DFT-r2SCAN predicts that calcium aluminum germanide (Ca3Al2Ge3) [#62] has a shear modulus G of 44 GPa and a Young's modulus E of 105 GPa.

DFT-PBEsol gives Zr3Te [I-4] a net magnetization of 0.0 μ_B/atom.

r²SCAN+rVV10 gives sodium calcium aluminum fluoride (Na2Ca3Al2F14) [#199] a net magnetization of 0.0 μ_B/atom.

r²SCAN+rVV10 gives Ba3As4 [Fdd2] a formation energy of -1.2 eV/atom.